Calculated properties

Task: estimate the DFT (r2SCAN) result for tetragonal CsIr2As2 (cesium iridium arsenide) (I4/mmm).
Answer: ΔEf -0.57 eV atom⁻¹

Task: estimate the VASP (PBE, initial state) result for the Si–Si(NH) dimer functionalized with H3C– on the left and –CH3 on the right.
Answer: Si 2p XPS shift of the right-hand atom 0.21 eV

Task: estimate the DFT (r2SCAN) result for orthorhombic Na3AsS4 (sodium tetrathioarsenate) (Cmc2_1).
Answer: net spin moment 0.00 μ_B/atom

Q: What does r²SCAN, against HSE06's band edges give for a N-on-O substitution in orthorhombic ZnPtV2O8 (zinc platinum vanadium oxide) (Pmma)?
A: The acceptor ionization energy is 1.22 eV and the trap depth of the deepest defect level, relative to the nearest band edge is 1.22 eV.